Relaxed structures from a DFT study of the gas-phase oxidative addition Ir(hfac)(CO)2 + Si2H6 → Ir(SiH3)2(hfac)(CO)2; hfac: hexafluoroacetylacetonate

They can include metastable forms and fragments. Learned potentials proposed many of the starting structures.

A free molecule (7 C, 6 F, 7 H, 1 Ir, 4 O and 2 Si atoms, singlet), relaxed in ωB97X-D3(BJ):
27
pbc="F F F"
Ir -0.792 -0.192 -1.163
C -2.116 -1.275 -1.867
O -2.947 -1.935 -2.283
C 0.476 -0.247 -2.766
O 1.094 -0.214 -3.712
O 0.266 -1.775 -0.047
C 1.123 -1.569 0.835
C 1.682 -0.344 1.251
H 2.426 -0.355 2.044
C 1.33 0.883 0.695
O 0.495 1.149 -0.217
C 2.026 2.162 1.213
F 1.114 3.011 1.706
F 2.667 2.771 0.204
F 2.922 1.908 2.179
C 1.601 -2.871 1.526
F 0.564 -3.478 2.119
F 2.114 -3.709 0.613
F 2.541 -2.649 2.458
Si -2.253 0.172 0.703
H -2.542 1.62 0.877
H -3.554 -0.545 0.613
H -1.545 -0.304 1.926
Si -1.98 1.633 -2.07
H -3.444 1.555 -1.81
H -1.451 2.886 -1.476
H -1.816 1.71 -3.551
